compound & space group & method & remark & ΔH$_f$ [eV atom⁻¹] \\
\hline
Bi$_4$Mn$_4$CaBa & No. 6 & HSE06 hybrid DFT & not the ground state; doubtful: it includes the strain energy of another functional's geometry & -0.25 \\
TlSrO$_6$Cl & No. 149 & r2SCAN meta-GGA & doubtful: two programs disagree under PBEsol & -0.54 \\
Ti$_3$N$_4$ & No. 62 & HSE06 hybrid DFT & - & -1.49 \\
Bi$_2$Ba$_4$O & No. 107 & mBEEF & - & -1.63 \\
Ag$_2$NaPS$_4$ & No. 121 & DFT (PBEsol) & - & -0.44 \\
In$_2$Ni$_2$Au & No. 107 & rMS-RPBEl & doubtful: it includes the strain energy of another functional's geometry & 0.05 \\
ordered In$_{0.4}$Ga$_{0.6}$N & No. 160 & MACE-MPA-0 (machine-learned potential) & - & -0.22 \\
Ir$_3$Ta & No. 139 & RPA@r2SCAN & doubtful: it includes the strain energy of another functional's geometry & -0.66 \\
SnY$_4$Mg$_3$ & No. 166 & r2SCAN meta-GGA & - & -0.34 \\
Co$_5$Pt & No. 189 & DFT-LDA & - & -0.02 \\
Ni$_2$PtTiSi$_4$ & No. 6 & WC & - & -0.52 \\
Sb2NaTe4 & P3m1 & OFR2 & doubtful: it includes the strain energy of another functional's geometry & -0.11 \\
CuCoWTi & No. 6 & DFT (PBEsol) & - & 0.00 \\
Fe$_2$Sr$_3$O$_4$I$_2$ & No. 139 & DFT (PBEsol) & - & -1.97 \\
Tl2BaCd2Se4 & C2/m & PET-OMat-S (machine-learned potential) & - & -0.81 \\
Co2BC & P-6m2 & SevenNet-l3i5 (machine-learned potential) & - & 0.10 \\
Ag$_5$ZrLu$_4$ & No. 123 & DFT (PBEsol) & - & -0.25 \\
C$_4$Te$_6$ & No. 14 & DFT (PBEsol) & doubtful: it includes the strain energy of another functional's geometry & 0.94 \\
SnAgZr$_6$ & No. 200 & DFT (PBEsol) & - & -0.27 \\
CsHBr2 & I4/mcm & WC & - & -1.38 \\
AgAlS2 & Pna21 & HSE06 hybrid DFT & - & -0.91 \\
Nb$_2$La$_2$BaO$_9$ & No. 139 & r2SCAN meta-GGA & doubtful: it includes the strain energy of another functional's geometry & -3.40 \\
AlNiCoSi$_2$ & No. 13 & r2SCAN meta-GGA & - & -0.48 \\
Sc2SnN & P63/mmc & HSE06 hybrid DFT & doubtful: it includes the strain energy of another functional's geometry & -1.38 \\
TaFeSr$_2$O$_6$ & No. 123 & DFT (PBEsol) & - & -2.69 \\
Mn$_3$GeN$_2$ & No. 194 & DFT (PBEsol) & - & -0.31 \\
C4H4AlI3N2 & P-1 & HSE06+D3(BJ) & doubtful: it includes the strain energy of another functional's geometry & -0.33 \\
PbCsIBr$_2$ & No. 36 & PET-OMat-S (machine-learned potential) & - & -1.36 \\
CdSn2O2Br2 & C2/m & r2SCAN+rVV10 & - & -1.32 \\
C$_{16}$H$_{11}$ISe & No. 1 & DFT-LDA & doubtful: it includes the strain energy of another functional's geometry & 0.12 \\
InSc$_4$SeS$_2$ & No. 10 & r2SCAN meta-GGA & - & -1.58 \\
WLi$_3$O$_3$H$_3$ & No. 146 & RPA@r2SCAN & doubtful: it includes the strain energy of another functional's geometry & -1.33 \\